PET-OMat-S (machine-learned potential) run on Ag4In4Te3Se5 in P1 finished: isotropic shear modulus μ (Hill approximation) = 13.21 GPa, Young's modulus (Voigt–Reuss–Hill average) = 35.70 GPa, ω_max(Γ) of the simulation cell = 187.7 cm^-1, enthalpy of mixing ΔH_mix from the Pna21 end members AgInSe2 and AgInTe2 = 8.559 meV/atom, Voigt-Reuss-Hill Poisson ratio ν_VRH = 0.352, longitudinal sound velocity v_l (polycrystalline) = 3.223 km/s
rigid-ion Morse (force field) run on ZrGeO4 in I4_1/amd finished: isotropic shear modulus μ (Hill approximation) = 73.34 GPa, Young's modulus (Voigt–Reuss–Hill average) = 199.2 GPa, C11 = 426.8 GPa, C12 = 164.8 GPa, C13 = 132.4 GPa, C33 = 394.1 GPa
rev-vdW-DF2 run on W4Se5Te3 in P3m1 finished: isotropic shear modulus μ (Hill approximation) = 35.71 GPa, Young's modulus (Voigt–Reuss–Hill average) = 85.37 GPa, C11 = 168.7 GPa, C12 = 31.40 GPa, C13 = 11.55 GPa
SevenNet-l3i5 (machine-learned potential) run on Ba2Zn in I4/mcm finished: isotropic shear modulus μ (Hill approximation) = 7.83 GPa, Young's modulus (Voigt–Reuss–Hill average) = 20.56 GPa, C11 = 28.54 GPa, C12 = 18.24 GPa, C13 = 9.74 GPa, C33 = 32.38 GPa
PET-OMAD-S (machine-learned potential) run on Ta5WAs6 in Amm2 finished: isotropic shear modulus μ (Hill approximation) = 73.12 GPa, Young's modulus (Voigt–Reuss–Hill average) = 192.8 GPa, ω_max(Γ) of the simulation cell = 261.5 cm^-1, enthalpy of mixing ΔH_mix from the Cmcm end members WAs and TaAs = -7.558 meV/atom, Voigt-Reuss-Hill Poisson ratio ν_VRH = 0.319, longitudinal sound velocity v_l (polycrystalline) = 4.619 km/s
PET-OMAD-S (machine-learned potential) run on W3IrPtAl3 in P3 finished: isotropic shear modulus μ (Hill approximation) = 85.08 GPa, Young's modulus (Voigt–Reuss–Hill average) = 226.6 GPa, C11 = 342.3 GPa, C12 = 160.5 GPa, C13 = 185.7 GPa, C33 = 279.1 GPa
DFT (LDA) run on Ba2Sr2Se3Te in Pmmm finished: isotropic shear modulus μ (Hill approximation) = 25.74 GPa, Young's modulus (Voigt–Reuss–Hill average) = 64.78 GPa, Voigt-Reuss-Hill Poisson ratio ν_VRH = 0.259, longitudinal sound velocity v_l (polycrystalline) = 3.957 km/s, speed of sound (shear waves, polycrystal) = 2.258 km/s, elastic-constant Debye temperature T_D = 231.8 K
DFT-HSE06 run on Ba2Ca2P2O in I4/mmm finished: isotropic shear modulus μ (Hill approximation) = 36.01 GPa, Young's modulus (Voigt–Reuss–Hill average) = 88.46 GPa, C11 = 116.0 GPa, C12 = 32.99 GPa, C13 = 25.28 GPa, C33 = 93.01 GPa
Stillinger-Weber (force field) run on Hg3Zn2Se2Te3 in Cm finished: isotropic shear modulus μ (Hill approximation) = 18.75 GPa, Young's modulus (Voigt–Reuss–Hill average) = 50.26 GPa, Voigt-Reuss-Hill Poisson ratio ν_VRH = 0.340, longitudinal sound velocity v_l (polycrystalline) = 3.256 km/s, speed of sound (shear waves, polycrystal) = 1.602 km/s, elastic-constant Debye temperature T_D = 174.4 K
MACE-MPA-0 (machine-learned potential) run on Hf4Ir4Co2Ni2AlGa3 in Fmm2 (remark: doubtful: it relaxed to a cell whose proportions differ from the given one's by over 8%) finished: isotropic shear modulus μ (Hill approximation) = 46.38 GPa, Young's modulus (Voigt–Reuss–Hill average) = 129.1 GPa, ω_max(Γ) of the simulation cell = 304.9 cm^-1, Voigt-Reuss-Hill Poisson ratio ν_VRH = 0.392, longitudinal sound velocity v_l (polycrystalline) = 4.388 km/s, speed of sound (shear waves, polycrystal) = 1.853 km/s
DFT-PBEsol run on BaSr2CaO4 in P4/mmm finished: isotropic shear modulus μ (Hill approximation) = 54.04 GPa, Young's modulus (Voigt–Reuss–Hill average) = 135.5 GPa, ω_max(Γ) of the simulation cell = 330.5 cm^-1, Voigt-Reuss-Hill Poisson ratio ν_VRH = 0.254, longitudinal sound velocity v_l (polycrystalline) = 5.720 km/s, speed of sound (shear waves, polycrystal) = 3.286 km/s
PET-OMAD-S (machine-learned potential) run on YScAgZn in F-43m finished: isotropic shear modulus μ (Hill approximation) = 26.87 GPa, Young's modulus (Voigt–Reuss–Hill average) = 71.80 GPa, C11 = 95.53 GPa, C12 = 61.81 GPa, C44 = 36.72 GPa, Voigt-Reuss-Hill Poisson ratio ν_VRH = 0.336
PET-OMat-S (machine-learned potential) run on SnGeSi14C4 in Pm finished: isotropic shear modulus μ (Hill approximation) = 63.94 GPa, Young's modulus (Voigt–Reuss–Hill average) = 157.8 GPa, ω_max(Γ) of the simulation cell = 732.9 cm^-1, enthalpy of mixing ΔH_mix from the R3m end members GeSi7C2 and SnSi7C2 = -2.026 meV/atom, Voigt-Reuss-Hill Poisson ratio ν_VRH = 0.234, H_V (empirical estimate) = 9.655 GPa
PET-MAD-S 1.6 (machine-learned potential) run on Pd2As3N in P2_1 finished: isotropic shear modulus μ (Hill approximation) = 48.62 GPa, Young's modulus (Voigt–Reuss–Hill average) = 128.0 GPa, ω_max(Γ) of the simulation cell = 600.0 cm^-1, enthalpy of mixing ΔH_mix from the Pa-3 end members PdN2 and PdAs2 = 202.9 meV/atom, Voigt-Reuss-Hill Poisson ratio ν_VRH = 0.316, longitudinal sound velocity v_l (polycrystalline) = 4.865 km/s
SevenNet-l3i5 (machine-learned potential) run on Ta5Nb2 in I4/mmm finished: isotropic shear modulus μ (Hill approximation) = 17.33 GPa, Young's modulus (Voigt–Reuss–Hill average) = 50.46 GPa, C11 = 232.7 GPa, C12 = 170.4 GPa, C13 = 170.6 GPa, C33 = 236.7 GPa
EAM (force field) run on W2Mo13 in P-1 finished: isotropic shear modulus μ (Hill approximation) = 128.5 GPa, Young's modulus (Voigt–Reuss–Hill average) = 334.5 GPa, Voigt-Reuss-Hill Poisson ratio ν_VRH = 0.301, longitudinal sound velocity v_l (polycrystalline) = 6.297 km/s, speed of sound (shear waves, polycrystal) = 3.359 km/s, elastic-constant Debye temperature T_D = 446.2 K